- monolayer gallium telluride in contact with rhodium(111): r2SCAN+rVV10 with HSE06 band edges (remark: this method failed a lab check: a barrier's change between two contacts, against spectra) electron barrier 0.881 eV, hole barrier 1.242 eV
- Cu2MgSiS4(110) (Pmn21) with a zinc gallate (111) (Fd-3m) overlayer: r2SCAN+rVV10 work of separation 1.89 J/m², shortest distance across 2.00 Å, interface dipole -1.09 eV
- hafnium monosilicide on top of diamond(100): r2SCAN meta-GGA interface energy 2.81 J/m²
- substitutional Si on the Ga site at the Pd(001)/GaAs(001) interface, 1.56×10¹⁴ per cm²: r2SCAN meta-GGA (remark: the reference site may not be converged; a lone dopant may differ; an idealized interface; this method failed its lab check on Si and Ge) segregation energy (from the interior of GaAs) -1.79 eV